wurtzite AlN in P63mc, Ca on Al's site next to Hf on Al's site, in its lowest form at each charge
functional: DD-r2SCAN
remark: not checked against measurements
lowest eigenvalue of the elastic dipole tensor in charge state -1, with the Fermi level at the VBM (positive for lattice expansion): 17.5 eV
median eigenvalue of Pij for q = -1 and EF = Ev (positive = lattice expansion): 37.2 eV
highest elastic dipole principal value for the defect with charge -1, Fermi level at the top of the valence band (expansion positive): 38.3 eV

4H-SiC, complex of a P substitutional on Si and a vanadium substitutional on Si, in its lowest form at each charge
functional: DD-r2SCAN
remark: not checked against measurements
lowest eigenvalue of the elastic dipole tensor in charge state +1, with the Fermi level at the VBM (positive for lattice expansion): -4.3 eV
median eigenvalue of Pij for q = +1 and EF = Ev (positive = lattice expansion): 2.7 eV
highest elastic dipole principal value for the defect with charge +1, Fermi level at the top of the valence band (expansion positive): 6.7 eV

Si2N2O in Cmc21, Al on Si's site next to P on Si's site, in its lowest form at each charge
functional: r²SCAN
remark: not checked against measurements
P_min (q = 0), lowest principal value of the elastic dipole tensor Pij (P > 0 for expansion): 0.5 eV
middle principal value of the elastic dipole tensor Pij at q = 0 (positive = expands the crystal): 1.2 eV
P1 in the 0 charge state (elastic dipole principal values ordered P1 ≥ P2 ≥ P3, positive for dilatation of the crystal): 3.1 eV

wurtzite GaN in #186, complex of a Si substitutional on Ga and a Ga vacancy defect, in its lowest form at each charge
functional: r²SCAN
remark: not checked against measurements
lowest eigenvalue of the elastic dipole tensor in charge state -1, with the Fermi level at the VBM (positive for lattice expansion): -7.6 eV
median eigenvalue of Pij for q = -1 and EF = Ev (positive = lattice expansion): -3.3 eV
highest elastic dipole principal value for the defect with charge -1, Fermi level at the top of the valence band (expansion positive): -2.0 eV